Simulation summary

Formula, Space group, Case, Method, Result
Bi12NbO20, I23, -, r²SCAN, αV/3 at 300 K 14.4 ppm/K; linear thermal expansivity α averaged over the range 300–1000 K 15.3 ppm/K; full-QHA average linear expansion coefficient α at 300 K 15.7 ppm/K; electronic contribution to the thermal expansion coefficient 0.1 ppm/K; thermodynamic Gruneisen parameter (300 K) 1.07; thermal pressure coefficient γV at 300 K 2.3 MPa/K
Ag3BiS3, R3c, -, r²SCAN, energy above the convex hull 16 meV atom⁻¹; E_coh per atom 3.04 eV per atom; mass density 6.54 g/cc; SOC-corrected formation energy -0.185 eV per atom
KNd(SO4)2, P-1, -, r²SCAN, max. phonon frequency 1260 cm^-1; highest longitudinal-optic mode frequency at the Brillouin zone centre 1260 cm^-1; mean vibrational frequency 476 cm^-1; Debye characteristic temperature from the first moment of the phonon spectrum 914 K; widest phononic band gap 327 cm^-1; energy of zero-point lattice vibrations 88.6 meV atom⁻¹
CH10AlFN2O6P2, Cmcm, -, r²SCAN and r²SCAN+rVV10, "ωLO,max 3276 cm^-1"
SrCuSi4O10, P4/ncc, -, r²SCAN, dω/dP of the highest-frequency phonon 7.5 cm-1/GPa; −d ln ω_max/d ln V 0.55; lowest mode gamma of vibrations at 50 cm-1 or higher -15.1; bulk modulus 96 GPa
BiTe2, C2/m, -, HSE06+SOC, "S (undoped, third-best conducting axis, 300 K) -15 μV/K; S (undoped, third-best conducting axis, 600 K) -40 μV/K; S (undoped, third-best conducting axis, 900 K) -69 μV/K"
Co3FeO8, Cc, -, r²SCAN+U, F_vib including zero-point energy at 50 K 79 meV atom⁻¹; F_vib including zero-point energy at 100 K 78 meV atom⁻¹; F_vib including zero-point energy at 200 K 73 meV atom⁻¹; F_vib including zero-point energy at 298 K 62 meV atom⁻¹; F_vib including zero-point energy at 600 K -6 meV atom⁻¹; F_vib including zero-point energy at 1000 K -150 meV atom⁻¹
Sc2P3N7, P-421m, free holes, r²SCAN+SOC, "S (600 K, doping 1e+18 cm⁻³) 739 μV/K; S (600 K, doping 1e+19 cm⁻³) 541 μV/K; S (600 K, doping 1e+20 cm⁻³) 344 μV/K; S (600 K, doping 1e+21 cm⁻³) 163 μV/K"